[rev-vdW-DF2] 4L GaS (AbbA/CaaC/AccA/CaaC), sites labeled bottom to top, uppercase for anions and lowercase for cations (remark: not checked against measurements): ΔV (electrostatic potential averaged over atomic sites, layer 2 − layer 1, counted from the bottom) = 23.2 mV, ΔV (electrostatic potential averaged over atomic sites, layer 3 − layer 2, counted from the bottom) = -0.3 mV, ΔV (electrostatic potential averaged over atomic sites, layer 4 − layer 3, counted from the bottom) = -7.9 mV